{"compound": "Zn4InGaO7", "space_group": "P63/mmc", "method": "r2SCAN+D3(BJ)-ATM", "computed lowest direct bandgap [eV]": 1.538}